crystal	symmetry	case	theory	remark	Ge 2p XPS binding energy shift from the pristine host (initial-state approximation, one atom 4.6 Å away from the defect center) [eV]	Ge 2p core-electron binding energy shift ΔCEBE referenced to defect-free bulk (initial-state model, mean of 2 atoms at a distance of 4.7 Å from the defect centre) [eV]	Si 2p core-electron binding energy shift ΔCEBE referenced to defect-free bulk (initial-state model, mean of 2 atoms at a distance of 5.2 Å from the defect centre) [eV]
zinc-blende SiGe	F-43m	oxygen–gallium defect pair (O_i–Ga_Si), ordered alloy, charge state -1	r2SCAN	such values missed their lab check; one k-point can split like atoms by about 0.3 eV	-0.46	-0.15	-0.14